First-principles data

At the r²SCAN+rVV10 shifted to the HSE06 gap level, LaGaSe2 (space group Pm) shows a theoretical E_onset − Eg of 0.78 eV, a direct absorption edge (α = 10 μm⁻¹) of 1.98 eV, a direct absorption coefficient at 589 nm of 13 per μm and a theoretical maximum power conversion efficiency of a 0.5 μm thick solar cell from direct absorption of 12.7 %.
At the r²SCAN+rVV10 level, Tl2OsBr2Cl4 (space group C2/m) shows a hole effective mass at 5 degrees from the crystallographic a direction of 2.4 m_e, a hole effective mass along [010] of 2.9 m_e and an effective hole mass along a direction tilted 5° from the normal to the a–b plane of 24 m_e.